Computed values

Within r2SCAN+rVV10, the 121Sb nuclear gamma resonance (NGR) spectrum of tetragonal BaCdSb2 in I4/mmm, #139 is found to have an average isomer shift relative to InSb of -0.58 mm/s.